Computed values

crystal & space group & system & theory & acceptor level (0/-) above E$_v$ [eV] & acceptor level (0/-) below E$_c$ [eV] \\
\hline
CuAu-ordered In$_{0.5}$Al$_{0.5}$As & P$\bar{4}$m2 & Fe$_{\mathrm{In}}$ defect & r2SCAN+rVV10 with HSE06 band edges & 0.85 & 0.67 \\
wurtzite aluminum nitride & - & Ag$_{\mathrm{i}}$ defect & r2SCAN with HSE06 band edges & 4.88 & 0.72 \\